Calculated properties

r²SCAN ΔSCF on r²SCAN+rVV10 geometries run on amorphous InGaZnO4 with 6.9 OH per nm², O atom (in C2H6GaO; bonded to H and Ga, and to Ga of the surface) of the adsorbed product of the step O-GaEt2* + H2O → O-GaEt(OH)* + C2H6 (earlier: GaEt3 binds at O-H and loses Et as C2H6), coverage 0.86 per nm² (remark: not checked against measurements; one small patch, and a learned potential made the glass; the surface is metastable, as it has a lower form; the product may have lower forms) finished: ΔBE(O 1s) vs. gas-phase H2O (reference O bonded to 2 H) = -2.23 eV, initial-state contribution to the oxygen 1s chemical shift from oxygen with 2 bonded hydrogen neighbours in H2O vapour = 0.68 eV, O 1s final-state shift (screening part only) vs. O bonded to 2 H in H2O(g) = -2.91 eV
HSE06 on r²SCAN geometries run on amorphous In-Zn-O with In:Zn = 1:3, O atom (neighbours Zn at 2.08 Å (which has 4 O), Zn at 2.14 Å (4 O), In at 2.14 Å (5 O), Zn at 2.18 Å (5 O), In at 2.21 Å (4 O); 2.56 Å from the defect) at an O vacancy holding one H (charge +1; as H on metal; the missing O was bonded to 2 In and 2 Zn; nearest metals Zn at 1.8 Å, In at 2.2 Å, In at 2.4 Å, Zn at 2.6 Å and Zn at 3.0 Å) (remark: such values missed their lab check; a learned potential made the glass) finished: C_Q(¹⁷O) = 1.16 MHz, electric field gradient asymmetry parameter = 0.78
DD-r²SCAN run on gallium mononitride, indium–vacancy defect pair (In_Ga–V_N), net spin 1 μB at charge +2 and 0 μB at charge +1 (remark: such values missed their lab check) finished: full width at half maximum of the emission band at 0 K for electron capture at charge +2 = 0.40 eV
rev-vdW-DF2//r²SCAN+rVV10 run on clean TiN(100), reaction MoF6 → MoF6* (between the inhibitors) at a full inhibitor layer of butanal (bound by butanal → C4H7O* + ½ H2; 5.6 per nm²), 1.78 nm² cell (remark: not checked against measurements; the top may be a constrained point on the way into the layer) finished: ETS relative to the separated reactants = -0.29 eV
rev-vdW-DF2//r²SCAN+rVV10 run on pristine Cu(111), reaction HfCpCl3 → Hf(C5H5)Cl2* + Cl* (HfCpCl3 = trichloro(cyclopentadienyl)hafnium) at a full inhibitor layer of butanethiol (bound by BuSH → C4H9S* + ½ H2; 6.1 per nm²), 1.48 nm² cell (remark: not checked against measurements; a surface atom is drawn up, over an unknown barrier; from a constrained structure, not a true saddle; its electronic state is in doubt) finished: ETS relative to the separated reactants = 3.36 eV, activation barrier from the adsorbed state = 3.71 eV, transition-state energy difference between the inhibited and uninhibited surfaces (inhibited − uninhibited, each at its best site) = 3.93 eV
r²SCAN run on Σ37 (743)[-111] symmetric tilt grain boundary in CsCl-type RuAl (remark: not checked against measurements; may depend on the cell's size) finished: work of separation = 4.13 J m⁻²
LAK on r²SCAN geometries run on amorphous mixed oxide of indium, gallium and zinc in the atomic proportions 3:1:2, Zn atom (neighbours O at 1.94, 2.01, 2.02 and 2.15 Å; nearest metal In at 3.02 Å; 2.1 Å from the defect) at an O vacancy (charge +1; the missing O was bonded to 1 In, 2 Ga and 1 Zn; nearest metals In at 1.8 Å, Ga at 2.1 Å, Zn at 2.1 Å, Ga at 2.2 Å and In at 3.8 Å) (remark: not checked against measurements; a learned potential made the glass; it may ionize in a larger cell; the isotropic part lacks core polarization; this form is never the stable one in HSE06) finished: Fermi contact term a_iso for ⁶⁷Zn = 9.1 MHz, smallest-magnitude principal component of the zinc-67 hyperfine interaction = 7.8 MHz, intermediate-magnitude principal value of the ⁶⁷Zn hyperfine tensor = 8.4 MHz, principal value of A(⁶⁷Zn) with the largest magnitude = 11.1 MHz
HSE run on rutile germanium(IV) oxide, fluorine–nitrogen defect pair (F_O–N_O), in its lowest form at each charge (remark: the supercell may bias an open shell's anisotropy; not checked against measurements) finished: defect level E(+1/0) − Ev, hydrostatic strain with ΔV/V₀ = -1.5% = 1.685 eV, defect level E(+1/0) − Ev, hydrostatic strain with ΔV/V₀ = +1.5% = 1.692 eV, defect level E(+1/0) − Ev, (001) biaxial strain of -2% = 1.712 eV, defect level E(+1/0) − Ev, (001) biaxial strain of +2% = 1.665 eV, CTL (+1/0) referenced to the valence band edge at -1% strain, uniaxial loading along [100] = 1.699 eV, CTL (+1/0) referenced to the valence band edge at +1% strain, uniaxial loading along [100] = 1.692 eV